Simulation summary

[HSE06] C on O's site with added H near the interface of amorphous HfO2 on amorphous InGaZn4O7, 0.2 Å into the amorphous HfO2 from interface 1 (remark: one site in one model; the passivant doesn't stay bonded at the defect; this method missed its lab check): isotropic part of the C-13 hyperfine tensor on the atom with the most spin, charge state +4 = 107.7 MHz
[HSE06] C_Si + F near the 4H-SiC/SiO2 interface (polar faces), 5.8 Å into the 4H-SiC from its (0001) silicon-face interface with SiO2 (interface 1) (remark: one site in one model; this method missed its lab check): isotropic part of the C-13 hyperfine tensor on the atom with the most spin, charge state 0 = 103.1 MHz
[HSE06] C_O + F near the interface of amorphous HfO2 on amorphous InGaZnO4, within non-crystalline InGaZnO4, 0.9 Å from interface no. 1 (remark: one site in one model; this method missed its lab check): isotropic part of the C-13 hyperfine tensor on the atom with the most spin, charge state 0 = 52.8 MHz
[HSE06] interstitial C near the interface of Al2O3 on 4H-SiC(0001), 0.7 Å into the amorphous Al2O3 from interface 1, the Si face, (0001), of 4H-SiC against Al2O3, bonded to 1 C + 3 Si at charge +2, bonded to 4 Si at charge -2 (remark: one site in one model; the defect moves or rebonds away from this site; this method missed its lab check): isotropic part of the C-13 hyperfine tensor on the atom with the most spin, charge state -1 = 39.8 MHz